DFT results

monoclinic hafnia, pair made of Ti substituting for Hf and a Li interstitial, charge -1, spin 1, about C1 symmetry, nucleus: Hf with 7 O at 2.06 to 2.25 Å, 3.53 Å from the atom with the most spin / HSE06 (remark: hardly checked against measurements for such a metal; the isotropic part lacks core polarization) / isotropic ¹⁷⁷Hf hyperfine coupling a: 3.83 MHz / axial ¹⁷⁷Hf hyperfine coupling b (A∥ = a + 2b): -0.10 MHz